First-principles data

formula & space group & case & functional & remark & result \\
\hline
Nb4FeP & P4/mcc & neutral Nb-on-Fe antisite, 24-atom cell, from the pure elements & LAK & doubtful: it includes the strain energy of another functional's geometry & defect formation energy 2.09 eV \\
AlC$_{2}$Ti$_{4}$Zn & #38 & - & DFT (PBEsol) & - & density of states within about 0.4 eV of the Fermi level 0.594 states/eV per atom \\
F$_{6}$InRh & #12 & atomically thin sheet, 3-layer & SCAN & - & calculated smallest direct gap 2.348 eV \\
Ag$_{2}$InY$_{3}$(1 1 0) & #123 & 5.1 Å thick layer & HSE06 hybrid DFT & - & work function 3.38 eV \\
Cu$_{4}$Ge$_{3}$InSr$_{2}$ & #115 & neutral vacancy on the copper sublattice (site 1 of 3), 30-atom simulation cell, with respect to the elemental phases & AM05 & doubtful: it includes the strain energy of another functional's geometry & defect formation energy 0.99 eV \\
CoGeMnTi(1 1 0) & #216 & 8.1 Å thick layer & WC & - & work function 4.18 eV \\
Hf2NbTe2 & I4/mmm & sheet, 2 layers & rev-vdW-DF2 & - & work function 4.12 eV \\
Sr2PbO4-type Cd$_{2}$O$_{4}$Sn & - & substitutional zinc on the tin site, site fraction 1/4 & DFT (PBEsol) & - & net spin moment of the cell 2 μB; largest spin moment on one atom 0.270 μB \\
ordered Cd$_{0.5}$Hg$_{0.5}$In$_{4}$Sb$_{4}$Se & #8 & - & r2SCAN meta-GGA & - & energy of mixing from CdIn4Sb4Se and HgIn4Sb4Se in the R3m structure -1.106 meV/atom \\
GeNbPt(0 1 0) & #11 & 5.8 Å thick layer & r2SCAN meta-GGA & - & surface energy 1.98 J/m² \\
GeIr$_{2}$Pb & #26 & - & r2SCAN meta-GGA & - & density of states within about 0.4 eV of the Fermi level 0.478 states/eV per atom \\
SnVW(1 1 0) & #139 & 4.5 Å thick layer & PBEsol+DMFT & - & largest lasting moment of a d shell in the paramagnet 0.751 μB; largest instantaneous moment of a d shell 2.014 μB; mass enhancement of the quasiparticles 1.433 \\
Ti2Pd3 & Cmcm & (110) surface, 13.3 Å film & r2SCAN meta-GGA & - & density of states within about 0.2 eV of the Fermi level 0.781 states/eV per atom \\
SbScV(0 0 1) & #62 & 12.6 Å thick layer & r2SCAN meta-GGA & - & density of states within about 0.2 eV of the Fermi level 0.750 states/eV per atom \\
ordered Sc$_{3.5}$Ga$_{1.5}$N & #65 & neutral gallium-on-nitrogen antisite, 24-atom simulation cell, with respect to the elemental phases & DFT (PBEsol) & - & defect formation energy 6.06 eV \\
C$_{5}$Nb$_{2}$TaV$_{2}$(1 1 0) & #12 & 11.6 Å thick layer & r2SCAN+rVV10 & - & work function 4.28 eV \\